{"formula": "SrCa2Au", "sg": "P4mm, No. 99", "case": "(110) surface, 10.6 Å thick film", "xc": "r2SCAN+SOC", "WF [eV]": 2.7}
{"formula": "CoAuIn", "sg": "P3m1, No. 156", "case": "(11-20) surface, 4.4 Å thick film", "xc": "PBEsol", "WF [eV]": 4.5}
{"formula": "Nb6NiCu", "sg": "I4/mmm", "case": "(100) surface, 4.6 Å film", "xc": "HISS", "WF [eV]": 4.5}
{"formula": "NbVSb4", "sg": "Cm, No. 8", "case": "(010) surface, 7.2 Å thick film", "xc": "HSE06", "WF [eV]": 4.6}
{"formula": "Ir5Rh4", "sg": "Immm, No. 71", "case": "(001) surface, 5.7 Å thick film", "xc": "r2SCAN+D3(BJ)-ATM+SOC", "WF [eV]": 5.3}
{"formula": "Ca2Pt2In", "sg": "C2/c, No. 15", "case": "(010) surface, 8.5 Å thick film", "xc": "HISS", "WF [eV]": 3.4}
{"formula": "Ba2SrAg", "sg": "Pnma, No. 62", "case": "(100) surface, 4.2 Å thick film", "xc": "vdW-DF-cx", "WF [eV]": 0.6}
{"formula": "Ba6IrO2", "sg": "C2/m, No. 12", "case": "(010) surface, 8.7 Å thick film", "xc": "r²SCAN", "WF [eV]": 2.2}